Within band alignment (HSE06, as a correction to r2SCAN+rVV10), the (0001) CaPb$_2$MgTe$_2$O$_{12}$ surface [P$\bar{3}$, No. 147] (against: water) is found to have a band-edge margin for hydrogen production at pH 7 with the HSE06 hybrid functional of -3.00 eV, a HSE06 driving force for water oxidation at pH 7 of 4.90 eV and a limiting driving force for water splitting at pH 7 (HSE06) of -3.00 eV.

Within DFT-LDA, LuFe2SiC [Cmcm] (compare: elements) is found to have a calculated LDA band gap of 0.00 eV.

Within GGA-PBEsol, the (31-1) surface of Th2Ta2C3 [C2/m] is found to have a surface energy per unit area of 1.43 J/m^2.

Y$_5$W$_2$O$_{12}$ [C2/m, No. 12] was studied in r2SCAN+U, where its mass density equals 6.63 g/cm3 and its energy above the lowest-energy combination of other phases equals 26 meV/atom.

Within r²SCAN, PbGe$_2$O$_6$ [P$\bar{3}$1m, No. 162] is found to have a mass density of 7.67 g/cm3 and an atomisation energy per atom of 4.61 eV/atom.

uranyl sulfate [C2/m, No. 12] was studied in r2SCAN+rVV10, where its mass density equals 5.18 g/cm3, its energy above the lowest-energy combination of other phases equals 40 meV/atom and its atomisation energy per atom equals 5.61 eV/atom. Measurements on UO2(SO4) (phase not stated) find a density of 5.24 g/cm³.

Within r²SCAN, PtTi$_9$O$_{20}$ [P2$_1$2$_1$2, No. 18] is found to have a G of 95 GPa and a Young's modulus of 251 GPa.

Within r²SCAN, LuPa3N4 [P4/nmm] (face: (0 0 1), rich: Pa) is found to have a γ_(001) (most stable termination, Pa-rich limit) of 1.59 J/m^2 and a WF of the (001) termination with the lowest surface energy at the Pa-rich chemical potential limit of 1.63 eV.

Within r2SCAN+rVV10, NaAgSc$_2$O$_4$ [P2/m, No. 10] is found to have an electron density-of-states effective mass of 0.45 m_0, a hole DOS mass of 1.23 m_0, a smallest splitting between the lowest and next conduction bands near the conduction band minimum of 0.86 eV, a smallest principal value of the conduction-band effective mass tensor of 0.39 m_0, a m*$_e$ along the heaviest axis of 0.52 m_0 and an energy separation between the CBM and the opposite-spin conduction band edge of 0.00 eV.

Ru$_4$B$_3$ [P6$_3$mc, No. 186] was studied in r²SCAN, where its mass density equals 9.73 g/cm3, its energy above the lowest-energy combination of other phases equals 37 meV/atom, its atomisation energy per atom equals 6.52 eV/atom and its DOS at E$_F$ equals 0.24 per eV per atom.

NbSbS$_4$ [Cmm2, No. 35] was studied in HSE, where its calculated E$_g$ equals 0.85 eV.

Within r²SCAN, ordered Al$_2$PI$_{1.625}$Br$_{1.375}$ [P1, No. 1] is found to have a G of 9 GPa and a Young's modulus of 22 GPa.